1. LiEuP (P6$_{3}$/mmc, hexagonal): DFT (r2SCAN) incompressibility 49 GPa